Task: estimate the SevenNet-l3i5 (machine-learned potential) result for a tin-for-silicon substitution in Heusler Co₂MnSi (Fm3̄m) (1 of 8 replaced).
Answer: substitution energy E_sub 1.48 eV

Task: estimate the RPBE+D3 result for InGaAlP3 (P3m1) (remark: doubtful: it includes the strain energy of another functional's geometry).
Answer: formation enthalpy -0.43 eV per atom

Q: What does PBEsol+D3 give for an oxygen-for-nitrogen substitution (site 4 of 4) in trigonal Sn₃N₄ (P31c) (1 of 16 replaced) (remark: doubtful: it includes the strain energy of another functional's geometry)?
A: The substitution energy E_sub is -2.24 eV.

Q: What does BLYP give for the (111) face of cubic NbCd₃ (Pm3̄m) (9.8 Å slab)?
A: The E_vac − EF is 3.40 eV.

Q: What does LDA give for the (11-20) surface of Ga2Al3As5 (Cm) (6.0 Å film) (remark: doubtful: it includes the strain energy of another functional's geometry)?
A: The E_surf is 0.94 J m⁻².

Q: What does PBEsol give for Na2LiAgCl4 (R-3m)?
A: The ρ_calc is 3.124 g/cm³, the average distance from each atom to its closest neighbor is 2.695 angstrom, the unit-cell parameter a is 3.850 angstrom, the length of lattice vector c is 37.59 angstrom, the mean separation ⟨d⟩ between lithium and its 6 closest neighbors is 2.624 angstrom and the mean separation ⟨d⟩ between sodium and its 6 closest neighbors is 2.769 angstrom.

Task: estimate the PBEsol result for a neutral nitrogen monovacancy in willemite-II Si₃N₄ (I4̄3d) (28 atoms/cell).
Answer: total spin magnetic moment of the cell 1 μ_B and maximum site-projected spin moment 0.098 μ_B

Q: What does PBE give for the (100) surface of PdNiGe2 (Pmn21) (7.0 Å film)?
A: The E_vac − EF is 4.45 eV.

Q: What does RPBE give for a neutral gallium monovacancy (next to 4 P) in tetragonal Ga₂AsP (P4̄m2) (32 atoms/cell) (remark: doubtful)?
A: The total spin magnetic moment of the cell is 0.004 μ_B and the maximum site-projected spin moment is 0.000 μ_B.

Q: What does PBEsol give for the (001) face of B1 AlN (6.1 Å slab)?
A: The E_surf is 1.59 J m⁻².

Q: What does PBEsol give for the (010) face of orthorhombic PtSi (Pnma) (3.6 Å slab)?
A: The density of states N(E) averaged over approximately EF ± 0.2 eV is 0.627 states/eV per atom.

Q: What does PET-OMat-S (machine-learned potential) give for trigonal TiMoW₂Fe₈ (P3m1)?
A: The G_VRH is 90.30 GPa, the VRH Young's modulus is 230.1 GPa, the elastic stiffness c11 is 301.5 GPa, the elastic stiffness c12 is 101.2 GPa, the elastic stiffness c13 is 107.8 GPa and the elastic stiffness c33 is 291.0 GPa.

Q: What does SCAN give for alpha-CsCl (Pm3̄m) (remark: doubtful: it includes the strain energy of another functional's geometry)?
A: The formation enthalpy is -2.25 eV per atom.
Measurements on it find a formation enthalpy of -438 kJ/mol (298 K).

Task: estimate the LAK result for monoclinic Cu₃Se₂ (Cm).
Answer: density of states N(E) averaged over approximately EF ± 0.4 eV 0.576 states/eV per atom

Q: What does PBEsol give for a sheet of SnGeSb4Te8 (Cm) (1 layer) (remark: doubtful)?
A: The CBM depth below vacuum is 4.26 eV.

Task: estimate the PBE+D3(BJ) result for a neutral Ge interstitial in SiGe3O8 (C2) (24-atom cell, from the pure elements).
Answer: formation energy E_f 1.62 eV

Q: What does PBEsol give for a (001)-oriented slab of HfNi (around 8 Å in thickness)?
A: The E_vac − EF is 4.12 eV.

Task: estimate the PET-OMat-S (machine-learned potential) result for a gallium-for-silicon substitution (site 2 of 6) in monoclinic SiGe (Cm) (1 of 18 replaced).
Answer: substitution energy E_sub 0.30 eV

Task: estimate the optB88-vdW result for the (112̄0) face of NiAs-type PdSb (8.1 Å slab).
Answer: density of states N(E) averaged over approximately EF ± 0.2 eV 0.471 states/eV per atom

Task: estimate the PET-OMAD-S (machine-learned potential) result for tetragonal TaRu₂Al (P4/mmm).
Answer: formation enthalpy -0.66 eV per atom

Q: What does PBEsol give for tetragonal ZnS (P4₂/mnm)?
A: The theoretical largest gap near EF is 2.244 eV and the theoretical highest occupied to lowest unoccupied eigenvalue gap is 2.244 eV.
Measurements on ZnS (sphalerite, F-43m) find a band gap of 3.6 eV (at Γ).

Q: What does PBE give for a (100) film of Ta3Ga2 (about 10 Å thick)?
A: The theoretical band gap is 0.00 eV.

Task: estimate the WC result for the (110) face of tetragonal CoCuAl (I4mm) (8.0 Å slab).
Answer: density of states N(E) averaged over approximately EF ± 0.2 eV 0.827 states/eV per atom

Q: What does PET-MAD-S 1.6+D3(BJ) (machine-learned potential) give for tetragonal Cd₂MgZnTe₄ (I4̄)?
A: The formation enthalpy is -0.68 eV per atom.